Simulation summary

## LuRh<sub>6</sub>Ge<sub>4</sub> (P-6m2, no. 187)
DFT-r2SCAN results
⟨σ<sub>abs</sub>⟩/V over the 700–1350 nm band for a small sphere in H₂O: 4.5 μm² per μm³
⟨σ<sub>abs</sub>⟩/V over the 400–700 nm band for a small sphere in H₂O: 14.3 μm² per μm³

## Pd<sub>4</sub>PtHgSe (P4/mmm, no. 123)
DFT-r2SCAN results
⟨σ<sub>abs</sub>⟩/V over the 700–1350 nm band for a small sphere in H₂O: 3.7 μm² per μm³
⟨σ<sub>abs</sub>⟩/V over the 400–700 nm band for a small sphere in H₂O: 17.9 μm² per μm³

## Y<sub>2</sub>Se (P-3m1, no. 164)
DFT-r2SCAN results
⟨σ<sub>abs</sub>⟩/V over the 700–1350 nm band for a small sphere in H₂O: 8.7 μm² per μm³
⟨σ<sub>abs</sub>⟩/V over the 400–700 nm band for a small sphere in H₂O: 20.2 μm² per μm³

## β-magnesium silver antimonide
DFT-r2SCAN results
⟨σ<sub>abs</sub>⟩/V over the 700–1350 nm band for a small sphere in H₂O: 1.9 μm² per μm³
⟨σ<sub>abs</sub>⟩/V over the 400–700 nm band for a small sphere in H₂O: 6.1 μm² per μm³

## AgTeSe (P-3m1, no. 164), wavelength: 633, thickness: 10
DFT-PBEsol results
⟨σ<sub>abs</sub>⟩/V over the 700–1350 nm band for a small sphere in H₂O: 2.0 μm² per μm³
imaginary part of the interband dielectric function averaged over 800–2500 nm: 76.3

## CaLuNi (Cmcm, no. 63)
DFT-r2SCAN results
⟨σ<sub>abs</sub>⟩/V over the 700–1350 nm band for a small sphere in H₂O: 6.7 μm² per μm³
⟨σ<sub>abs</sub>⟩/V over the 400–700 nm band for a small sphere in H₂O: 30.4 μm² per μm³

## Au<sub>2</sub>HgSn<sub>3</sub> (P6<sub>3</sub>/mcm, no. 193)
r²SCAN+rVV10 results
⟨σ<sub>abs</sub>⟩/V over the 700–1350 nm band for a small sphere in H₂O: 2.5 μm² per μm³
⟨σ<sub>abs</sub>⟩/V over the 400–700 nm band for a small sphere in H₂O: 10.7 μm² per μm³

## Pd<sub>4</sub>PtZnSe (P4/mmm, no. 123)
DFT-r2SCAN results
⟨σ<sub>abs</sub>⟩/V over the 700–1350 nm band for a small sphere in H₂O: 2.7 μm² per μm³
⟨σ<sub>abs</sub>⟩/V over the 400–700 nm band for a small sphere in H₂O: 16.1 μm² per μm³

## LiIrSn<sub>4</sub> (I4/mcm, no. 140)
DFT-r2SCAN results
⟨σ<sub>abs</sub>⟩/V over the 700–1350 nm band for a small sphere in H₂O: 2.3 μm² per μm³
⟨σ<sub>abs</sub>⟩/V over the 400–700 nm band for a small sphere in H₂O: 9.7 μm² per μm³

## RhAlSi (Pnma, no. 62)
DFT-r2SCAN results
⟨σ<sub>abs</sub>⟩/V over the 700–1350 nm band for a small sphere in H₂O: 6.6 μm² per μm³
⟨σ<sub>abs</sub>⟩/V over the 400–700 nm band for a small sphere in H₂O: 11.0 μm² per μm³

## Zr<sub>3</sub>Pt (Pm-3n, no. 223), wavelength: 633, thickness: 10
DFT-r2SCAN results
⟨σ<sub>abs</sub>⟩/V over the 700–1350 nm band for a small sphere in H₂O: 3.6 μm² per μm³
imaginary part of the interband dielectric function averaged over 800–2500 nm: 56.2

## SrCa<sub>3</sub>Pd (Aem2, no. 39)
DFT-r2SCAN results
⟨σ<sub>abs</sub>⟩/V over the 700–1350 nm band for a small sphere in H₂O: 5.1 μm² per μm³
⟨σ<sub>abs</sub>⟩/V over the 400–700 nm band for a small sphere in H₂O: 57.6 μm² per μm³

## Nb<sub>3</sub>V<sub>4</sub>Pd (Im-3m, no. 229)
r²SCAN+rVV10 results
⟨σ<sub>abs</sub>⟩/V over the 700–1350 nm band for a small sphere in H₂O: 3.0 μm² per μm³
⟨σ<sub>abs</sub>⟩/V over the 400–700 nm band for a small sphere in H₂O: 11.4 μm² per μm³

## LiHfCu<sub>4</sub> (F-43m, no. 216)
DFT-r2SCAN results
⟨σ<sub>abs</sub>⟩/V over the 700–1350 nm band for a small sphere in H₂O: 3.4 μm² per μm³
⟨σ<sub>abs</sub>⟩/V over the 400–700 nm band for a small sphere in H₂O: 20.6 μm² per μm³

## MgCu4In (F-43m)
DFT-r2SCAN results
⟨σ<sub>abs</sub>⟩/V over the 700–1350 nm band for a small sphere in H₂O: 6.2 μm² per μm³
⟨σ<sub>abs</sub>⟩/V over the 400–700 nm band for a small sphere in H₂O: 14.1 μm² per μm³

## CaLu<sub>3</sub>Pd<sub>4</sub> (Im-3m, no. 229), wavelength: 633, thickness: 10
DFT-PBEsol results
⟨σ<sub>abs</sub>⟩/V over the 700–1350 nm band for a small sphere in H₂O: 5.2 μm² per μm³
imaginary part of the interband dielectric function averaged over 800–2500 nm: 14.9